Simulation summary

harmonic transition-state theory on rev-vdW-DF2 predicts that the reaction CHCO* → CHC* + O* on Rh(100) (remark: this method missed its lab check on barriers) has a log10 of the forward rate constant in s⁻¹ at 200 °C of -6.0, a log10 of the forward rate constant in s⁻¹ at 300 °C of -2.7, a log10 of the forward rate constant in s⁻¹ at 400 °C of -0.5 and a lg(k_rev/s⁻¹) at 300 °C, site-normalised, unit coverages of -4.1.